First-principles data

In experiments on undoped AgAlSe2 (chalcopyrite, I-42d), the band gap is 2.55 eV. According to GGA-PBEsol, the neutral Se self-interstitial (Se_i) in chalcopyrite silver aluminium selenide [No. 122] (32-atom supercell) has a computed largest gap near E_F of 0.959 eV and a computed highest occupied to lowest unoccupied eigenvalue gap of 0.959 eV.
According to PBE+U, the (100) surface of Sr2ZrTiO6 [I4/m] (11.2 Å film) (remark: doubtful: it includes the strain energy of another functional's geometry) has a surface energy γ of 0.96 J/m².
At the GGA-PBEsol level, a (010)-oriented Ga4P2AsSb surface [No. 8] (10.0 Å thick film) shows a mean nearest-neighbour distance of 2.389 angstrom, a vertical distance between the film's topmost and bottommost nuclei of 8.968 angstrom and a shortest interatomic distance of 2.312 angstrom.
At the GGA-PBE level, a neutral O-site vacancy (VO) (site 2 of 2) in Li2TaNbO6 [No. 146] (40-atom supercell) shows a computed largest gap near E_F of 3.002 eV and a computed highest occupied to lowest unoccupied eigenvalue gap of 0.456 eV.
According to RPBE+D3, a (010)-oriented Ga3PAs2 surface [No. 44] (5.9 Å thick film) has an electron affinity (EA) of 4.55 eV.
According to r²SCAN, the (001) surface of NaMgF3 [Pnma] (8.0 Å film) has an ionization potential of 8.41 eV.
At the GGA-PBEsol level, a neutral Zn-site vacancy (VZn) (site 2 of 2) in 4H-zinc sulphide [No. 186] (32-atom supercell) shows an average displacement of first-nearest-neighbor atoms away from the defect site of -0.065 angstrom and a largest atomic shift in the host crystal of 0.115 angstrom.
At the GGA-PBE level, a (100)-oriented TiVO4 surface [No. 65] (6.5 Å thick film) shows a mean nearest-neighbour distance of 1.837 angstrom, a vertical distance between the film's topmost and bottommost nuclei of 6.100 angstrom and a shortest interatomic distance of 1.741 angstrom.
According to GGA-PBEsol, the (100) surface of BaIn2SiGe [I4mm] (9.2 Å film) has a work function Φ of 3.70 eV.
According to r²SCAN, a two-dimensional structure of rhombohedral antimony triiodide (1 layer thick) has an ionization potential of 6.32 eV.
At the SCAN level, a (110)-oriented silicon surface (H-terminated 9.6 Å slab) shows an electron affinity (EA) of 3.59 eV.
At the HSE06 level, Bi4Te2Se [No. 166] shows a computed minimum direct band gap of 0.171 eV.